DFT results

crystal, symmetry, system, functional, result
CuPt, Pm-3m, -, rSCAN, electronic DOS in a window of about ±0.2 eV centered on the Fermi energy 0.943 states/eV per atom; Fermi-surface average of v_F 3.276 10⁵ m/s
TaSbSe5, I4mm, at 20 GPa, AM05, electronic DOS in a window of about ±0.2 eV centered on the Fermi energy 0.555 states/eV per atom